First-principles data

Q: What does PBEsol give for Hf₅Sc₃In (space group Fmm2)?
A: The formation enthalpy is -0.05 eV/atom.

Task: estimate the r2SCAN-L result for Zn₆STe₅ (space group C222) (remark: doubtful: it includes the strain energy of another functional's geometry).
Answer: formation enthalpy -0.58 eV/atom

Task: estimate the SCAN+rVV10 result for In2SeBr2Cl2 (space group Fmmm).
Answer: formation enthalpy -0.65 eV/atom

Q: What does PBEsol give for In₇N₃Sb₄ (space group R3)?
A: The formation enthalpy is 0.12 eV/atom.

Task: estimate the HSE06 result for In2GaAlP4 (space group I-4) (remark: doubtful: it includes the strain energy of another functional's geometry).
Answer: formation enthalpy -0.47 eV/atom

Q: What does HSE06 give for NiCd (space group Pnma)?
A: The formation enthalpy is 0.11 eV/atom.

Q: What does r2SCAN+rVV10 give for Mg₂CdPd₃Zn₂ (space group Immm)?
A: The formation enthalpy is -0.51 eV/atom.

Task: estimate the PBEsol result for BaPb₂O₃ (space group C2/c).
Answer: formation enthalpy -1.65 eV/atom

Q: What does r²SCAN give for Mg₂Zn₃S₄Se (space group R3m)?
A: The formation enthalpy is -1.22 eV/atom.

Q: What does HSE06+D3(BJ) give for HfZrS₄ (space group P3̄m1) (remark: doubtful: it includes the strain energy of another functional's geometry)?
A: The formation enthalpy is -1.85 eV/atom.

Q: What does SevenNet-0 (machine-learned potential) give for Ti₂V₂W₃ (space group R3̄m)?
A: The formation enthalpy is -0.22 eV/atom.

Q: What does r²SCAN give for La4C4SO3 (space group Cm)?
A: The formation enthalpy is -1.88 eV/atom.

Q: What does PET-OMAD-S (machine-learned potential) give for CdHg4SSe4 (space group I-4m2)?
A: The formation enthalpy is -0.27 eV/atom.

Task: estimate the HSE06 result for Sr₂MgIn₃ (space group Cm).
Answer: formation enthalpy -0.45 eV/atom

Q: What does PBEsol+D3 give for LiH₃SO (space group C2/m)?
A: The formation enthalpy is -0.97 eV/atom.

Q: What does HSE06 give for Sc2WC2 (space group C2/c)?
A: The formation enthalpy is -0.58 eV/atom.